Within rVV10, ordered Mg$_{2}$SeI$_{1.5}$Br$_{0.5}$ (Cm) is found to have a formation energy of -1.38 eV/atom.

ordered Ga$_{0.2}$In$_{0.8}$As$_{0.2}$P$_{0.8}$ (R3m) was studied in rMS-RPBEl (remark: doubtful: it includes the strain energy of another functional's geometry), where its formation energy equals -0.23 eV/atom.

Within r2SCAN meta-GGA, Ag1 Ir1 (Pm-3m) is found to have a formation energy of 0.85 eV/atom.

Li2 Pt3 Ti1 (Cmmm) was studied in DFT-LDA, where its formation energy equals -0.80 eV/atom.

Within GGA-PBEsol, VCr2GaO6 (R3) (remark: not the ground state) is found to have a formation energy of -2.04 eV/atom.

Experimentally, ScB2 (P6/mmm) has a formation enthalpy of -0.915 eV/atom (298 K). Within RPA@r2SCAN, AlB2-type ScB$_{2}$ is found to have a formation energy of -0.88 eV/atom.

S4 Sc3 (C2/m) was studied in GGA-PBEsol, where its formation energy equals -2.03 eV/atom.

C3 Nb1 V2 W1 (R3m) was studied in HSE06 hybrid DFT, where its formation energy equals -0.43 eV/atom.

Bi1 Cl5 La2 Na2 (I4/mmm) was studied in r2SCAN+rVV10 (remark: doubtful: it includes the strain energy of another functional's geometry), where its formation energy equals -1.95 eV/atom.

Au2 Cu1 Pb1 Se4 (I-42m) was studied in GGA-PBEsol, where its formation energy equals -0.05 eV/atom.

H4 Li1 Lu1 (I4$_{1}$/a) was studied in HSE06 hybrid DFT (remark: doubtful: it includes the strain energy of another functional's geometry), where its formation energy equals -0.53 eV/atom.

MgHgCdS3 (P3m1) was studied in WC, where its formation energy equals -0.73 eV/atom.

Within r2SCAN meta-GGA, PbTa6C3Ge4 (R3m) is found to have a formation energy of 0.49 eV/atom.

Ag2 Be1 S4 Sn1 (I-42m) was studied in r2SCAN meta-GGA, where its formation energy equals -0.52 eV/atom.

ordered Sr$_{0.5}$Ca$_{0.5}$RhO$_{3}$ (C2/m) was studied in r2SCAN meta-GGA, where its formation energy equals -1.88 eV/atom.

Within DFT-LDA, Co3CuInBi (P3m1) (remark: doubtful: it includes the strain energy of another functional's geometry) is found to have a formation energy of 0.35 eV/atom.

S5 Te1 W2 Zr1 (P3m1) was studied in vdW-DF2 (remark: doubtful: it includes the strain energy of another functional's geometry), where its formation energy equals -0.79 eV/atom.

La2 Pd2 Sn1 (P4/mbm) was studied in MS-PBEl (remark: doubtful: it includes the strain energy of another functional's geometry), where its formation energy equals -0.94 eV/atom.

Ni1 Pt5 Sb1 (P4/mmm) was studied in rSCAN (remark: doubtful: it includes the strain energy of another functional's geometry), where its formation energy equals -0.16 eV/atom.

Within GGA-PBEsol, C3 Cd1 Ti4 (P6$_{3}$/mmc) is found to have a formation energy of -0.79 eV/atom.

PdSe (P63/mmc) was studied in HSE06 hybrid DFT (remark: doubtful: it includes the strain energy of another functional's geometry), where its formation energy equals -0.32 eV/atom.

Within GGA-PBEsol, C1 Ge2 Si7 (Imm2) is found to have a formation energy of 0.21 eV/atom.

Ba1 Cl1 P1 Pb1 (R3m) was studied in GGA-PBEsol, where its formation energy equals -1.22 eV/atom.

ordered Hg$_{0.25}$Zn$_{0.75}$S$_{0.5}$Se$_{0.5}$ (R3m) was studied in r2SCAN meta-GGA, where its formation energy equals -0.71 eV/atom.

Within GAM, C$_{6}$H$_{4}$INO (P2$_{1}$) (remark: doubtful: it includes the strain energy of another functional's geometry) is found to have a formation energy of 0.00 eV/atom.

Within GGA-PBEsol, Fe1 In1 Mn6 O2 (Fm-3m) is found to have a formation energy of -0.25 eV/atom.

La1 O4 Rb2 Y1 (P2/m) was studied in SevenNet-l3i5+D3(BJ) (machine-learned potential), where its formation energy equals -2.75 eV/atom.

Cu2 Hg1 O4 Si1 (Pmn2$_{1}$) was studied in BEEF-vdW, where its formation energy equals -1.20 eV/atom.

Within r2SCAN meta-GGA, Cd2 Fe3 Ga1 (P4/mmm) is found to have a formation energy of 0.20 eV/atom.

Cd3 Pb1 S4 (Cc) was studied in r2SCAN meta-GGA, where its formation energy equals -0.69 eV/atom.

Hf2 Mn1 Ni2 (Immm) was studied in BEEF-vdW, where its formation energy equals -0.31 eV/atom.

Within MACE-MPA-0 (machine-learned potential), ordered CaAl$_{1.5}$Ga$_{0.5}$Se$_{4}$ (Pm) is found to have a formation energy of -1.17 eV/atom.